Simulation summary

[DFT (r2SCAN)] V2Co9Ni (space group P4/mmm): unsigned quadrupole coupling constant (QCC) of Ni = 0.259 MHz, highest zero-field quadrupole resonance frequency of the Ni nuclei = 0.129 MHz
[DFT (r2SCAN)] Zr2Ge (space group Pnma): principal EFG component Vzz at the Ge site = -4.83 ×10²¹ V/m², germanium electric field gradient (EFG) asymmetry parameter = 0.70, unsigned quadrupole coupling constant (QCC) of Ge = 22.9 MHz, highest zero-field quadrupole resonance frequency of the Ge nuclei = 3.66 MHz
[r²SCAN+rVV10] CuAlBrCl3 (space group P1): cell volume per atom = 25 Å^3/atom
[DFT (r2SCAN)] K3Sr2RhO6 (space group C2/m): valence-band separation Ev1 − Ev2 within the VBM spin channel = 0.31 eV